HfZrO$_4$ in Pc, complex formed by Al replacing Zr and W replacing Hf (Al$_\text{Zr}$–W$_\text{Hf}$), polar orthorhombic phase, Hf and Zr in alternate (001) planes, charge +2, spin 1/2, about C1 symmetry, nucleus: O with 1 W at 1.97 Å and 2 Zr at 2.09 to 2.39 Å, 2.7 Å from the atom with the most spin; HSE06; principal ¹⁷O hyperfine value (smallest in size) -0.78 MHz; principal ¹⁷O hyperfine value (middle in size) -0.86 MHz; principal ¹⁷O hyperfine value (largest in size) -21.7 MHz; core-polarization part of the isotropic ¹⁷O hyperfine coupling 5.76 MHz
monoclinic HfO$_2$, complex formed by Nb replacing Hf and the O self-interstitial (Nb$_\text{Hf}$–O$_\text{i}$), charge -2, spin 1/2, about C1 symmetry, nucleus: O with 1 Nb at 2.03 Å, 3 Hf at 2.11 to 2.82 Å and 1 O at 2.31 Å, 2.03 Å from the atom with the most spin; HSE06; principal ¹⁷O hyperfine value (smallest in size) 4.09 MHz; principal ¹⁷O hyperfine value (middle in size) 5.91 MHz; principal ¹⁷O hyperfine value (largest in size) -7.07 MHz; core-polarization part of the isotropic ¹⁷O hyperfine coupling 1.16 MHz
alpha-Al$_2$O$_3$ in R-3c, complex formed by Y replacing Al and an O monovacancy (Y$_\text{Al}$–V$_\text{O}$), charge -1, spin 1/2, about C1 symmetry, nucleus: O with 4 Al at 1.83 to 1.98 Å, 3.15 Å from the atom with the most spin; HSE06; principal ¹⁷O hyperfine value (smallest in size) -37.3 MHz; principal ¹⁷O hyperfine value (middle in size) -37.4 MHz; principal ¹⁷O hyperfine value (largest in size) -48.7 MHz; core-polarization part of the isotropic ¹⁷O hyperfine coupling 2.30 MHz
beta-Ga$_2$O$_3$, complex formed by Mg replacing Ga and Sn replacing Ga (Mg$_\text{Ga}$–Sn$_\text{Ga}$), charge +1, spin 1/2, on the Ga site with 6 O at a mean 2.00 Å and the Ga site with 6 O at a mean 2.00 Å, about C1 symmetry, nucleus: O with 3 Ga at 1.85 to 1.93 Å, 2.76 Å from the atom with the most spin; HSE06; principal ¹⁷O hyperfine value (smallest in size) 0.78 MHz; principal ¹⁷O hyperfine value (middle in size) 0.95 MHz; principal ¹⁷O hyperfine value (largest in size) -17.1 MHz; core-polarization part of the isotropic ¹⁷O hyperfine coupling 4.72 MHz
monoclinic ZrO2 in P21/c, Al on Zr's site next to Cl on O's site, charge +1, spin 1/2, on the O site with 3 Zr at a mean 2.09 Å, about C1 symmetry, nucleus: O with 3 Zr at 2.17 to 2.24 Å, with the most spin; HSE06 (remark: this charge is never the stable one); principal ¹⁷O hyperfine value (smallest in size) 70.1 MHz; principal ¹⁷O hyperfine value (middle in size) 71.2 MHz; principal ¹⁷O hyperfine value (largest in size) -294 MHz; core-polarization part of the isotropic ¹⁷O hyperfine coupling 104 MHz
low quartz (SiO$_2$), complex formed by Zr replacing Si and the O self-interstitial (Zr$_\text{Si}$–O$_\text{i}$), charge +1, spin 1/2, about C1 symmetry, nucleus: O with 1 O at 1.31 Å and 1 Si at 1.71 Å, 1.31 Å from the atom with the most spin; HSE06; principal ¹⁷O hyperfine value (smallest in size) 23.2 MHz; principal ¹⁷O hyperfine value (middle in size) 27.1 MHz; principal ¹⁷O hyperfine value (largest in size) -154 MHz; core-polarization part of the isotropic ¹⁷O hyperfine coupling 47.4 MHz